Calculated properties

BLaPd4 [P6/mmm] by r2SCAN => mean Bader atomic volume of lanthanum 20.8 Å3, mean Bader atomic volume of palladium 17.8 Å3, mean Bader atomic volume of boron 7.3 Å3
Nb3Be3Ga2 [Cmcm] by r2SCAN => mean Bader atomic volume of niobium 16.1 Å3, mean Bader atomic volume of beryllium 5.6 Å3, mean Bader atomic volume of gallium 19.8 Å3
InPtRuZr [F-43m] by r2SCAN => mean Bader atomic volume of zirconium 12.7 Å3, mean Bader atomic volume of ruthenium 19.4 Å3, mean Bader atomic volume of platinum 22.1 Å3, mean Bader atomic volume of indium 15.6 Å3
Y6MgRh2 [Immm] by r2SCAN => mean Bader atomic volume of yttrium 22.9 Å3, mean Bader atomic volume of magnesium 33.9 Å3, mean Bader atomic volume of rhodium 33.7 Å3
ordered Sr0.25Ca0.75Zn2 [R3m] by r2SCAN => mean Bader atomic volume of strontium 19.1 Å3, mean Bader atomic volume of calcium 14.8 Å3, mean Bader atomic volume of zinc 22.5 Å3
AlBaFO4Sr2 [I4/mcm] by r2SCAN => mean Bader atomic volume of barium 22.6 Å3, mean Bader atomic volume of strontium 15.7 Å3, mean Bader atomic volume of aluminum 3.6 Å3, mean Bader atomic volume of oxygen 15.8 Å3, mean Bader atomic volume of fluorine 12.8 Å3
Ca3Mo2O7 [Cmc2_1] by r2SCAN+U => mean Bader atomic volume of calcium 11.8 Å3, mean Bader atomic volume of molybdenum 10.4 Å3, mean Bader atomic volume of oxygen 13.7 Å3
Ga3Ti12Zn [P4/mmm] by r2SCAN => mean Bader atomic volume of titanium 14.0 Å3, mean Bader atomic volume of zinc 21.6 Å3, mean Bader atomic volume of gallium 23.0 Å3
BaK2O7Sb2 [I4/mmm] by r2SCAN => mean Bader atomic volume of potassium 19.2 Å3, mean Bader atomic volume of barium 19.8 Å3, mean Bader atomic volume of antimony 9.2 Å3, mean Bader atomic volume of oxygen 14.2 Å3
IrNb2Ru5 [Pbam] by r2SCAN => mean Bader atomic volume of niobium 11.8 Å3, mean Bader atomic volume of ruthenium 15.1 Å3, mean Bader atomic volume of iridium 17.3 Å3
K2UNp2Se6 [C2/m] by r2SCAN+rVV10 => mean Bader atomic volume of potassium 22.3 Å3, mean Bader atomic volume of uranium 21.1 Å3, mean Bader atomic volume of neptunium 22.2 Å3, mean Bader atomic volume of selenium 39.6 Å3
Co2MgNb [Fm-3m] by r2SCAN => mean Bader atomic volume of magnesium 5.0 Å3, mean Bader atomic volume of niobium 15.7 Å3, mean Bader atomic volume of cobalt 17.6 Å3
AcIn2Mg2 [I4/mmm] by r2SCAN => mean Bader atomic volume of actinium 30.6 Å3, mean Bader atomic volume of magnesium 9.1 Å3, mean Bader atomic volume of indium 45.6 Å3
Ba4O8SbTl [Cmmm] by r2SCAN => mean Bader atomic volume of thallium 14.5 Å3, mean Bader atomic volume of barium 24.5 Å3, mean Bader atomic volume of antimony 8.8 Å3, mean Bader atomic volume of oxygen 15.0 Å3
Cr2V3W3 [Immm] by r2SCAN => mean Bader atomic volume of vanadium 10.6 Å3, mean Bader atomic volume of tungsten 18.2 Å3, mean Bader atomic volume of chromium 12.1 Å3
Br6PbPuTl [P-31c] by r2SCAN+U => mean Bader atomic volume of thallium 34.9 Å3, mean Bader atomic volume of lead 25.7 Å3, mean Bader atomic volume of plutonium 21.7 Å3, mean Bader atomic volume of bromine 43.3 Å3
FeV3 [Pm-3n] by r2SCAN => mean Bader atomic volume of vanadium 11.3 Å3, mean Bader atomic volume of iron 16.1 Å3
scheelite-type KO4Tc by r2SCAN => mean Bader atomic volume of potassium 19.5 Å3, mean Bader atomic volume of technetium 10.5 Å3, mean Bader atomic volume of oxygen 17.7 Å3
HfPt6Zn5 [Cmmm] by r2SCAN => mean Bader atomic volume of hafnium 11.5 Å3, mean Bader atomic volume of platinum 18.9 Å3, mean Bader atomic volume of zinc 10.6 Å3
C13H17NO4 [P-1] by r2SCAN+rVV10 => mean Bader atomic volume of carbon 8.8 Å3, mean Bader atomic volume of hydrogen 6.1 Å3, mean Bader atomic volume of oxygen 16.0 Å3, mean Bader atomic volume of nitrogen 13.3 Å3
Cr2CsEuO8 [P-3m1] by r2SCAN => mean Bader atomic volume of cesium 36.3 Å3, mean Bader atomic volume of europium 15.8 Å3, mean Bader atomic volume of chromium 7.4 Å3, mean Bader atomic volume of oxygen 19.0 Å3
CaMg3Ge2 [C2/m] by r2SCAN => mean Bader atomic volume of calcium 15.9 Å3, mean Bader atomic volume of magnesium 8.5 Å3, mean Bader atomic volume of germanium 45.9 Å3
Pt3Si4TaY2 [P-4m2] by r2SCAN => mean Bader atomic volume of yttrium 15.1 Å3, mean Bader atomic volume of tantalum 16.3 Å3, mean Bader atomic volume of platinum 25.1 Å3, mean Bader atomic volume of silicon 13.7 Å3
Cs4Np3O12Rb [I4/mmm] by r2SCAN+U => mean Bader atomic volume of cesium 30.5 Å3, mean Bader atomic volume of rubidium 21.9 Å3, mean Bader atomic volume of neptunium 14.2 Å3, mean Bader atomic volume of oxygen 14.7 Å3